First-principles data

Formula & Theory & Remark & Result \\
\hline
amorphous Zr41Si28Hf23Ta8 oxide & r2SCAN with HSE06's shift & a learned potential made the glass & calculated Tauc gap 5.33 eV; refractive index at 633 nm 1.942 \\
a-Ge$_6$As$_{11}$Se$_{83}$ & r2SCAN with HSE06's shift & a learned potential made the glass & refractive index at 1550 nm 2.642 \\
amorphous Si37Te63 & r2SCAN with HSE06's shift & a learned potential made the glass; this method failed a lab check: Tauc gap, between like materials & calculated Tauc gap 1.14 eV \\
a-In$_{17}$Si$_6$Sb$_{20}$Se$_{57}$ & r2SCAN with HSE06's shift & a learned potential made the glass; this method failed a lab check: Tauc gap, between like materials & calculated Tauc gap 1.23 eV \\
a-(HfO$_2$)$_{0.53}$(SiO$_2$)$_{0.47}$ & DFT-r2SCAN & a learned potential made the glass & static dielectric constant 10.9 \\
amorphous 34.2Al$_2$O$_3$·44.3HfO$_2$·21.5TiO$_2$ & DFT-r2SCAN & a learned potential made the glass & static dielectric constant 14.7 \\
amorphous 71SnO$_2$·18.7Ga$_2$O$_3$·10.3Al$_2$O$_3$ & r2SCAN+rVV10 & a learned potential made the glass & density 5.812 g/cm³; Young's modulus 133 GPa; mean coordination of the cations 5.35; mean bond length 1.991 Å; formation energy -2.01 eV/atom \\
amorphous 48.2Al$_2$O$_3$·27.2Ta$_2$O$_5$·24.6SiO$_2$ & DFT-HSE06 & a learned potential made the glass & calculated gap with tail states 5.11 eV \\
amorphous 83SiO$_2$·9.9Li$_2$O·7Na$_2$O & r2SCAN+rVV10 & a learned potential made the glass & density 2.308 g/cm³; Young's modulus 60.9 GPa; mean coordination of the cations 4.06; mean bond length 1.807 Å; formation energy -2.85 eV/atom \\
amorphous Si56Al17Zn15Na12 oxide & r2SCAN with HSE06's shift & a learned potential made the glass & calculated Tauc gap 5.25 eV; refractive index at 633 nm 1.526 \\
W$_{50}$Ca$_{42}$B$_8$ metallic glass & DFT-r2SCAN & a learned potential made the glass & density 6.906 g/cm³; mean coordination 11.8; mean bond length 3.230 Å; formation energy 0.448 eV/atom \\
amorphous Al76Si24 oxynitride with 49% N & DFT-r2SCAN & a learned potential made the glass & static dielectric constant 9.46 \\
amorphous Si89Sr11 oxynitride with 33% N & DFT-r2SCAN & a learned potential made the glass & static dielectric constant 6.44 \\
amorphous Ge52Si30Hf18 oxide & r2SCAN with HSE06's shift & a learned potential made the glass & calculated Tauc gap 5.50 eV; refractive index at 633 nm 1.618 \\
amorphous 46.1ZrO$_2$·41.6HfO$_2$·12.4La$_2$O$_3$ & DFT-r2SCAN & a learned potential made the glass & static dielectric constant 22.1 \\
a-Ga$_{15}$Ge$_{30}$Se$_{55}$ & r2SCAN with HSE06's shift & a learned potential made the glass & refractive index at 1550 nm 2.986 \\